Simulation summary

reaction Me-amd* → CH3NC(CH3)NCH2* + H* on Al-terminated NiAl(100), Me-amd: N,N'-dimethylacetamidinate by RPBE//rev-vdW-DF2 → activation barrier from the adsorbed reactant 0.75 eV
silicon (100)-(2×1) surface with one OH group and one hydrogen atom per dimer and the groups lined up on one side of the row, band of the Si-O stretch of O bonded to Mo and Si (mixed with the antisymmetric Mo-O stretch of O bonded to Mo and Si; the lower in wavenumber of 2 such; one mode per cell) at the reacting site after the step O-H* + O-MoO2Cl* → (O)2MoO2* + HCl (earlier: MoO2Cl2 binds at O-H and loses Cl as HCl), in-plane cell area of 1.2 nm² by r2SCAN+rVV10 (remark: the product may have lower forms) → harmonic wavenumber 768 cm-1, harmonic wavenumber with D in place of H 768 cm-1
fluorinated β-Ga₂O₃(010) with 2.9 terminal F and 8.7 μ-F per nm², surface Ga atom (bonded to 3 F and 3 O; 1.5 Å below the adsorbate-free surface's top heavy atom) beside reacted SiMe3Cl (split into C3H9Si (on F) and Cl (on Ga)), adsorbed at an areal density of 0.73/nm² by r2SCAN ΔSCF on r2SCAN+rVV10 geometries (remark: its lab check passed, but had no case like this; the surface is metastable, as it has a lower form; other products may be lower) → core-level Ga 2p3/2 binding-energy shift (relative to the substrate's own line) -0.12 eV, initial-state part of the Ga 2p3/2 shift (relative to the substrate's own line) -0.60 eV, final-state (screening) part of the Ga 2p3/2 shift (relative to the substrate's own line) 0.48 eV
amorphous SiO₂ structure of typical density obtained via bond-switching moves, one Cl2 molecule, at one cell's bottleneck, in a ring of 8 Si and 8 O atoms, centred 2.41 Å from the nearest atom of the undisturbed glass, closest contact Cl to O 2.65 Å, at the transition state by r2SCAN+rVV10 (remark: the glass is a bond-switching model) → Bader charge of the molecule 0.01 e, bond length in the molecule 1.971 Å, largest displacement of an atom of the glass 0.36 Å, strain energy of the glass 0.72 eV
hydroxylated monoclinic HfO₂ (1̄11) facet with 2.3 terminal OH and 2.3 μ-OH groups per nm², surface O atom (bonded to 2 Hf, and to Ti of the adsorbate; 0.7 Å below the adsorbate-free surface's top heavy atom) beside the adsorbed product of the step O-H* + O-Ti(OiPr)3* → (O)2Ti(OiPr)2* + iPrOH (earlier: Ti(OiPr)4 binds at O-H and loses OiPr as iPrOH), adsorbed at an areal density of 0.76/nm² by r2SCAN+rVV10 (remark: the product may have lower forms) → shortest bond length O-Hf 2.10 Å, longest bond length O-Hf 2.13 Å, bond length O-Ti (to the adsorbate) 1.94 Å
SiH₂I₂* → SiHI₂* + H* over Si-terminated tetragonal WSi₂(112) in the presence of 4.8 CH₃ per nm², in-plane cell area 1.24 nm² by harmonic transition-state theory on RPBE//rev-vdW-DF2 (remark: the surface itself rearranges; the layer rearranges into a higher form than its reference, and a lower one may exist; the reactant is unbound in this method, so this means little) → log10 of the forward rate constant in s⁻¹ (200 °C) -8.7, log10 of the forward rate constant in s⁻¹ (300 °C) -4.9, log10 of the forward rate constant in s⁻¹ (400 °C) -2.3
zinc-blende GaP (F-43m), interstitial P, net spin 0 μB at charge +1 and 1 μB at charge 0, in a metastable form at charge +1 by HISS (remark: this method missed its lab check) → transition level above valence band (+1/0) 0.56 eV, transition level below conduction band (+1/0) 1.99 eV
subsurface interstitial O under the stepped Ir(211) surface, 1.4 O atoms/nm², most stable site 2.15 to 4.3 Å deep by BEEF-vdW on rescaled rev-vdW-DF2 geometries (remark: the same calculation in rev-vdW-DF2 missed its lab check on pure metals) → absorption energy (O taken from gaseous H2O minus H2, negative if exothermic) 4.51 eV, energy relative to O on the surface 4.59 eV
gaseous Sn(O2CH)2, name: bis(formato)tin by binary-encounter-Bethe (BEB) theory on G0W0 levels//ωB97X-D3(BJ) (remark: not checked against measurements) → electron-impact ionization rate coefficient (Maxwellian electrons, kT = 2 eV) 2.5e-16 m³/s, electron-impact ionization rate coefficient (Maxwellian electrons, kT = 3 eV) 2.2e-15 m³/s, electron-impact ionization rate coefficient (Maxwellian electrons, kT = 5 eV) 1.5e-14 m³/s, electron-impact ionization rate coefficient (Maxwellian electrons, kT = 10 eV) 8.4e-14 m³/s
corundum (alumina), Cl_O–Si_Al complex, charge -1, spin 1/2, about C1 symmetry, nucleus: Al with 6 O at 1.87 to 2.21 Å, 2.48 Å from the atom with the most spin by HSE06 (remark: the isotropic part lacks core polarization) → isotropic ²⁷Al hyperfine coupling a 96.4 MHz, axial ²⁷Al hyperfine coupling b (A∥ = a + 2b) 5.72 MHz
polar orthorhombic (Pca21) Hf0.5Zr0.5O2 with Al on 6.25% of the cation sites and F on 3.12% of the anion sites, stress-free, one quasi-random Hf15Zr15Al2O62F2 cell by r2SCAN+rVV10 → mean Born effective charge of Al 3.39 e, mean Born effective charge of Hf 5.19 e, mean Born effective charge of Zr 5.28 e, mean Born effective charge of O -2.59 e, mean Born effective charge of F -1.48 e
diamond (carbon), As_C–Cᵢ complex, global-minimum configuration found for each charge state by r2SCAN → transition level above valence band (0/-1) 3.71 eV, pressure coefficient of the transition level's height above the valence band (0/-1) 2 meV/GPa, pressure coefficient of the transition level's depth below the conduction band (0/-1) 3 meV/GPa
TiAlN2 (I41/amd), Cl trapped at a vacancy of Ti, Cl next to 6 N and 3 Ti and 1 Al, one Al atom moved from its own site to a site of Ti by PBEsol on rescaled r2SCAN geometries (remark: not checked against measurements; the small cell strains the interstitial, raising its energy; the lone vacancy reconstructs, with one Al atom moved from its own site to a site of Ti) → binding energy of interstitial Cl to the vacancy (positive if they attract, without zero-point energy) 1.80 eV, binding energy of interstitial Cl to the vacancy (positive if they attract, with zero-point energy from r2SCAN) 1.79 eV
non-crystalline InGaZnO₄, Ga atom (neighbours O at 1.79, 1.87 and 1.96 Å; nearest metal Zn at 2.92 Å; 3.05 Å from the defect) with the most spin in its sphere at an O vacancy holding one H (charge 0; as H on metal; the missing O was bonded to 3 In and 1 Zn; nearest metals Zn at 1.8 Å, In at 2.2 Å, In at 2.4 Å, In at 2.6 Å and Zn at 3.0 Å) by HSE06 on r2SCAN geometries (remark: a learned potential made the glass; it may ionize in a larger cell; this form is never the stable one in HSE06) → net s spin on the atom (in its PAW sphere) 0.137 electrons, net p spin on the atom (in its PAW sphere) 0.110 electrons, net d spin on the atom (in its PAW sphere) 0.009 electrons
bare Re(0001), ordered monolayer of the carboxylic acid C7H6O2 (R-COOH → RCOO* + ½ H2, R = phenyl), 3.81 molecules per nm², 2 per cell by r2SCAN+rVV10 on rev-vdW-DF2 geometries (remark: not checked against measurements) → work function of the uncoated surface 5.18 eV
ScF3(100) at its sixfold site, reaction Sc* + 3 F* + 3 Si(CH3)3(OCH3)(g) → Sc vacancy + Sc(OCH3)3(g) + 3 SiF(CH3)3(g) at a top Sc atom (originally bonded to 6 F), 1.62 nm² cell by ωB97M-V//r2SCAN+rVV10 (remark: r2SCAN+rVV10 missed its lab check on which materials etch; includes a rearrangement of the surface; the vacancy's form may be peculiar to r2SCAN+rVV10) → overall reaction energy per atom removed 4.64 eV